Q: What does PBE+D3(BJ) give for trigonal Hf2Te3Se (space group P3m1, No. 156)?
A: The theoretical density is 8.237 g/cm^3, the mean NN distance is 2.802 angstrom, the cell parameter a is 3.832 angstrom, the unit cell dimension c is 12.98 angstrom, the average distance between Se and its 3 nearest neighbours is 2.668 angstrom and the average distance between Te and its 3 nearest neighbours is 2.870 angstrom.

Q: What does PBE give for the neutral Al vacancy (site 3 of 6) in rhombohedral GaAl6P5As2 (space group R3m, No. 160) (42-atom simulation cell) (remark: doubtful: the moment doesn't fit the electron count, so bands are partly filled on this k-mesh)?
A: The total spin magnetic moment of the cell is 2.075 μ_B and the largest local magnetic moment (spin contribution) is 0.237 μ_B.

Task: estimate the LDA result for NaLiTa2O6 (space group R3).
Answer: harmonic mean of the directional hole effective masses 2.401 mₑ

Task: estimate the PBE+D3(BJ)-ATM result for monoclinic Ti4HfRuC2N4 (space group C2, No. 5) (remark: doubtful).
Answer: average DOS within approximately ±0.4 eV of the Fermi level 0.518 states/eV per atom

Q: What does PBE give for a substitutional Pb impurity at the Y site in rhombohedral YAgF4 (space group R-3m, No. 166) (1/4 substitution)?
A: The cell parameter a is 3.993 angstrom, the unit cell dimension c is 19.82 angstrom, the doped-site bond distance d_avg, averaged over the 8 nearest neighbours is 2.517 angstrom and the change in average atomic volume is -0.349 %.

Task: estimate the PBEsol result for Al7P2As2Sb3 (space group Cm).
Answer: calculated largest gap near EF 0.238 eV and calculated E_gap (HOMO-LUMO) 0.238 eV

Q: What does PBE give for the (0001) surface of rhombohedral InCu3O2 (space group R-3m, No. 166) (13.1 Å slab)?
A: The electron affinity (EA) is 3.9 eV.

Task: estimate the LDA result for monoclinic GeSi5 (space group C2/m, No. 12).
Answer: cell parameter a 14.30 angstrom, cell length b 3.831 angstrom, unit cell dimension c 9.169 angstrom, theoretical density 2.932 g/cm^3, mean NN distance 2.342 angstrom and lattice parameter β (conventional cell) 106.0 °